Calculated properties

Calculations on an O atom (bonded to 2 In and 2 Ga; 2.81 Å from the defect) at an O vacancy (charge 0; the missing O was bonded to 2 In and 1 Ga; nearest metals Ga at 1.5 Å, In at 1.8 Å, In at 2.3 Å, Ga at 3.4 Å and Ga at 3.4 Å) in amorphous In-Ga oxide (In:Ga = 1:2) with DFT (r2SCAN) (remark: such values missed their lab check; a learned potential made the glass) yield a quadrupole coupling C_Q of ¹⁷O of 5.37 MHz and a field-gradient asymmetry η of 0.55.